Calculated properties

harmonic transition-state theory on RPBE//rev-vdW-DF2 predicts that the reaction Ir(EtCp)(cod)* → Ir(cyclo[C(CHCH3)CHCHCHCH])(cod)* + H* on Ir(211) precovered with 1.1 (EtCp) per nm² (1.82 nm² cell, cod: 1,5-cyclooctadiene) (remark: the layer rearranges into a higher form than its reference, and a lower one may exist; an adsorbate's ring lies on the surface, and has nearly left its metal; the search may have missed a lower arrangement of the layer; may be too fast, as any rise to the separated fragments isn't counted; the reactant is unbound in this method, so this means little) has a log10 of the forward rate coefficient in s⁻¹ at 200 °C of 6.0, a log10 of the forward rate coefficient in s⁻¹ at 300 °C of 7.2 and a log10 of the forward rate coefficient in s⁻¹ at 400 °C of 8.1.
harmonic transition-state theory on r2SCAN+rVV10//rev-vdW-DF2 gives the reaction Rh(acac)(cod)* → Rh(cyclo[CH2CH2CHCHCH2CHCHCH])(acac)* + H* on Rh(211) precovered with 5.6 CH3 per nm² (1.78 nm² cell, acac: acetylacetonate, cod: 1,5-cyclooctadiene) (remark: the same calculation in rev-vdW-DF2 missed its lab check on clean surfaces' barriers; the slab's lower magnetic state isn't used; may be too fast, as any rise to the separated fragments isn't counted) a log10 of the forward rate coefficient in s⁻¹ at 200 °C of 2.1, a log10 of the forward rate coefficient in s⁻¹ at 300 °C of 3.9, a log10 of the forward rate coefficient in s⁻¹ at 400 °C of 5.1 and a log10 of the reactive sticking coefficient at 300 °C, neglecting site blocking by the layer of -1.5.